Compound & Symmetry & Functional & Result & measured \\
\hline
fluorite-type NbH₂ & - & DFT-r2SCAN & r2SCAN electron-phonon resistivity at 300 K in the lowest-resistivity direction 13.47 μΩ cm; resistivity ratio of the least conductive to the most conductive direction at the r2SCAN level 1; phonon-limited electrical resistivity at 77 K from the Ziman formula 1.73 μΩ cm; phonon-limited temperature coefficient of resistivity α (r2SCAN, 300 K) 0.394 % per K; Drude relaxation time at 300 K (r2SCAN) 9.9 fs; intraband plasma energy at the r2SCAN level 6.06 eV & - \\
TaBeB & P6₃/mmc & DFT-r2SCAN & r2SCAN electron-phonon resistivity at 300 K in the lowest-resistivity direction 9.15 μΩ cm; resistivity ratio of the least conductive to the most conductive direction at the r2SCAN level 1.09; Ziman resistivity ρe-ph at T = 77 K (r²SCAN) 0.99 μΩ cm; temperature coefficient of the phonon-limited resistivity at 300 K 0.46 % per K; Drude relaxation time at 300 K (r2SCAN) 59.4 fs; intraband plasma energy at the r2SCAN level 2.92 eV & - \\
Heusler ScPd₂In & Fm-3m & DFT-r2SCAN & r2SCAN electron-phonon resistivity at 300 K in the lowest-resistivity direction 16.92 μΩ cm; resistivity ratio of the least conductive to the most conductive direction at the r2SCAN level 1; Ziman resistivity ρe-ph at T = 77 K (r²SCAN) 3.62 μΩ cm; phonon-limited temperature coefficient of resistivity α (r2SCAN, 300 K) 0.34 % per K; electron momentum relaxation time at 300 K (Drude model) 8.3 fs; intraband plasma energy at the r2SCAN level 5.90 eV & - \\
LaZn₂Ga₂ & I4/mmm & DFT-r2SCAN & r2SCAN electron-phonon resistivity at 300 K in the lowest-resistivity direction 13.12 μΩ cm; resistivity ratio of the least conductive to the most conductive direction at the r2SCAN level 1.17; phonon-limited electrical resistivity at 77 K from the Ziman formula 2.52 μΩ cm; phonon-limited temperature coefficient of resistivity α (r2SCAN, 300 K) 0.353 % per K; Drude relaxation time at 300 K (r2SCAN) 13.3 fs; intraband plasma energy at the r2SCAN level 5.16 eV & - \\
Ti2SnB2 & P-6m2 & DFT-r2SCAN & r2SCAN electron-phonon resistivity at 300 K in the lowest-resistivity direction 9.05 μΩ cm; resistivity ratio of the least conductive to the most conductive direction at the r2SCAN level 1.42; Ziman resistivity ρe-ph at T = 77 K (r²SCAN) 0.82 μΩ cm; phonon-limited temperature coefficient of resistivity α (r2SCAN, 300 K) 0.437 % per K; Drude relaxation time at 300 K (r2SCAN) 24.4 fs; intraband plasma energy at the r2SCAN level 4.47 eV & - \\
LaGaAl & P-6m2 & DFT-r2SCAN & r2SCAN electron-phonon resistivity at 300 K in the lowest-resistivity direction 35.95 μΩ cm; resistivity ratio of the least conductive to the most conductive direction at the r2SCAN level 1.81; phonon-limited electrical resistivity at 77 K from the Ziman formula 7.72 μΩ cm; phonon-limited temperature coefficient of resistivity α (r2SCAN, 300 K) 0.354 % per K; Drude relaxation time at 300 K (r2SCAN) 8.1 fs; intraband plasma energy at the r2SCAN level 3.78 eV & - \\
ThB₂C & Pmma & DFT-r2SCAN & r2SCAN electron-phonon resistivity at 300 K in the lowest-resistivity direction 12.64 μΩ cm; resistivity ratio of the least conductive to the most conductive direction at the r2SCAN level 1.65; Ziman resistivity ρe-ph at T = 77 K (r²SCAN) 1.24 μΩ cm; phonon-limited temperature coefficient of resistivity α (r2SCAN, 300 K) 0.493 % per K; Drude relaxation time at 300 K (r2SCAN) 21.6 fs; intraband plasma energy at the r2SCAN level 3.75 eV & - \\
YAuSiH & P-3m1 & DFT-r2SCAN & r2SCAN electron-phonon resistivity at 300 K in the lowest-resistivity direction 37.09 μΩ cm; resistivity ratio of the least conductive to the most conductive direction at the r2SCAN level 1.05; Ziman resistivity ρe-ph at T = 77 K (r²SCAN) 6.33 μΩ cm; phonon-limited temperature coefficient of resistivity α (r2SCAN, 300 K) 0.38 % per K; Drude relaxation time at 300 K (r2SCAN) 11.3 fs; intraband plasma energy at the r2SCAN level 3.39 eV & - \\
NbPS & Immm & DFT-r2SCAN & r2SCAN electron-phonon resistivity at 300 K in the lowest-resistivity direction 79.07 μΩ cm & - \\
LaPt2B & P6222 & DFT-r2SCAN & r2SCAN electron-phonon resistivity at 300 K in the lowest-resistivity direction 36.94 μΩ cm; resistivity ratio of the least conductive to the most conductive direction at the r2SCAN level 1.59; Ziman resistivity ρe-ph at T = 77 K (r²SCAN) 9.73 μΩ cm; phonon-limited temperature coefficient of resistivity α (r2SCAN, 300 K) 0.365 % per K; Drude relaxation time at 300 K (r2SCAN) 13.5 fs; intraband plasma energy at the r2SCAN level 2.72 eV & - \\
Y₂Ni₂In & Cmmm & DFT-r2SCAN & r2SCAN electron-phonon resistivity at 300 K in the lowest-resistivity direction 11.84 μΩ cm & - \\
ScIrH₃ & Cmcm & DFT-r2SCAN & r2SCAN electron-phonon resistivity at 300 K in the lowest-resistivity direction 4.11 μΩ cm; resistivity ratio of the least conductive to the most conductive direction at the r2SCAN level 49.14; Ziman resistivity ρe-ph at T = 77 K (r²SCAN) 1.50 μΩ cm; phonon-limited temperature coefficient of resistivity α (r2SCAN, 300 K) 0.479 % per K; Drude relaxation time at 300 K (r2SCAN) 24.1 fs; intraband plasma energy at the r2SCAN level 4.16 eV & - \\
ThAg₂ & P6/mmm & DFT-r2SCAN & r2SCAN electron-phonon resistivity at 300 K in the lowest-resistivity direction 19.50 μΩ cm; resistivity ratio of the least conductive to the most conductive direction at the r2SCAN level 1.09; Ziman resistivity ρe-ph at T = 77 K (r²SCAN) 4.45 μΩ cm; phonon-limited temperature coefficient of resistivity α (r2SCAN, 300 K) 0.342 % per K; Drude relaxation time at 300 K (r2SCAN) 14.7 fs; intraband plasma energy at the r2SCAN level 4.02 eV & - \\
CaIrAs & P213 & DFT-r2SCAN & r2SCAN electron-phonon resistivity at 300 K in the lowest-resistivity direction 43.83 μΩ cm; resistivity ratio of the least conductive to the most conductive direction at the r2SCAN level 1; Ziman resistivity ρe-ph at T = 77 K (r²SCAN) 8.27 μΩ cm; phonon-limited temperature coefficient of resistivity α (r2SCAN, 300 K) 0.354 % per K; Drude relaxation time at 300 K (r2SCAN) 15.7 fs; intraband plasma energy at the r2SCAN level 2.67 eV & - \\
LiPt₂Zn & I4/mmm & DFT-r2SCAN & r2SCAN electron-phonon resistivity at 300 K in the lowest-resistivity direction 3.95 μΩ cm; resistivity ratio of the least conductive to the most conductive direction at the r2SCAN level 1.34; Ziman resistivity ρe-ph at T = 77 K (r²SCAN) 0.82 μΩ cm; phonon-limited temperature coefficient of resistivity α (r2SCAN, 300 K) 0.36 % per K; electron momentum relaxation time at 300 K (Drude model) 20.3 fs; intraband plasma energy at the r2SCAN level 7.47 eV & - \\
Zr₂TcOs & Fm-3m & DFT-r2SCAN & r2SCAN electron-phonon resistivity at 300 K in the lowest-resistivity direction 4.93 μΩ cm & - \\
LaB₆ & Pm-3m & DFT-r2SCAN & r2SCAN electron-phonon resistivity at 300 K in the lowest-resistivity direction 7.10 μΩ cm; resistivity ratio of the least conductive to the most conductive direction at the r2SCAN level 1; Ziman resistivity ρe-ph at T = 77 K (r²SCAN) 0.99 μΩ cm; phonon-limited temperature coefficient of resistivity α (r2SCAN, 300 K) 0.45 % per K; Drude relaxation time at 300 K (r2SCAN) 22.5 fs; intraband plasma energy at the r2SCAN level 5.54 eV & plasma energy = 4.3 eV (single crystal, conduction electrons, interband contribution separated, reflectivity) \\
TiCu₂Zn & Fm-3m & DFT-r2SCAN & r2SCAN electron-phonon resistivity at 300 K in the lowest-resistivity direction 16.55 μΩ cm; resistivity ratio of the least conductive to the most conductive direction at the r2SCAN level 1; phonon-limited electrical resistivity at 77 K from the Ziman formula 2.70 μΩ cm; phonon-limited temperature coefficient of resistivity α (r2SCAN, 300 K) 0.36 % per K; Drude relaxation time at 300 K (r2SCAN) 16.2 fs; intraband plasma energy at the r2SCAN level 4.27 eV & - \\
YbNiAl₄ & Cmcm & DFT-r2SCAN & r2SCAN electron-phonon resistivity at 300 K in the lowest-resistivity direction 6.36 μΩ cm; resistivity ratio of the least conductive to the most conductive direction at the r2SCAN level 3.65; phonon-limited electrical resistivity at 77 K from the Ziman formula 1.40 μΩ cm; phonon-limited temperature coefficient of resistivity α (r2SCAN, 300 K) 0.38 % per K; Drude relaxation time at 300 K (r2SCAN) 31.5 fs; intraband plasma energy at the r2SCAN level 3.79 eV & - \\
HfNi2Si2 & I4/mmm & DFT-r2SCAN & r2SCAN electron-phonon resistivity at 300 K in the lowest-resistivity direction 8.35 μΩ cm; resistivity ratio of the least conductive to the most conductive direction at the r2SCAN level 1.85; Ziman resistivity ρe-ph at T = 77 K (r²SCAN) 1.76 μΩ cm; phonon-limited temperature coefficient of resistivity α (r2SCAN, 300 K) 0.376 % per K; Drude relaxation time at 300 K (r2SCAN) 13.4 fs; intraband plasma energy at the r2SCAN level 5.51 eV & - \\
YCu2Si2 & I4/mmm & DFT-r2SCAN & r2SCAN electron-phonon resistivity at 300 K in the lowest-resistivity direction 9.28 μΩ cm; resistivity ratio of the least conductive to the most conductive direction at the r2SCAN level 1.07; Ziman resistivity ρe-ph at T = 77 K (r²SCAN) 1.22 μΩ cm; phonon-limited temperature coefficient of resistivity α (r2SCAN, 300 K) 0.39 % per K; electron momentum relaxation time at 300 K (Drude model) 19.4 fs; intraband plasma energy at the r2SCAN level 5.10 eV & - \\
Na₂Au & Fddd & DFT-r2SCAN & r2SCAN electron-phonon resistivity at 300 K in the lowest-resistivity direction 5.30 μΩ cm; resistivity ratio of the least conductive to the most conductive direction at the r2SCAN level 5.47; Ziman resistivity ρe-ph at T = 77 K (r²SCAN) 1.99 μΩ cm; phonon-limited temperature coefficient of resistivity α (r2SCAN, 300 K) 0.344 % per K; Drude relaxation time at 300 K (r2SCAN) 20.8 fs; intraband plasma energy at the r2SCAN level 5.01 eV & - \\
BaAg6As2 & P4/mmm & DFT-r2SCAN & r2SCAN electron-phonon resistivity at 300 K in the lowest-resistivity direction 36.64 μΩ cm & - \\
half-Heusler ZrRuSb & - & DFT-r2SCAN & r2SCAN electron-phonon resistivity at 300 K in the lowest-resistivity direction 62.79 μΩ cm; resistivity ratio of the least conductive to the most conductive direction at the r2SCAN level 1; Ziman resistivity ρe-ph at T = 77 K (r²SCAN) 10.63 μΩ cm; phonon-limited temperature coefficient of resistivity α (r2SCAN, 300 K) 0.36 % per K; Drude relaxation time at 300 K (r2SCAN) 4.6 fs; intraband plasma energy at the r2SCAN level 4.10 eV & - \\